We ran r2SCAN on an O atom (bonded to 1 In, 2 Ga and 1 Zn; 3.07 Å from the defect) at an O vacancy holding one H (charge +1; as H on metal; the missing O was bonded to 1 In, 2 Ga and 1 Zn; nearest metals Zn at 2.0 Å, Ga at 2.2 Å, In at 2.3 Å, Zn at 3.3 Å and Ga at 3.4 Å) in a-InGaZnO4 (remark: such values missed their lab check; a learned potential made the glass; includes a lasting rearrangement of the glass; the sign means little, as η is near 1) and found that its quadrupole coupling C_Q of ¹⁷O is 2.54 MHz and its field-gradient asymmetry η is 0.91.